crystal; space group; functional; formation energy [eV/atom]
K2PdHg2Cl8 (potassium palladium mercury chloride); C2/m; HSE06; -1.15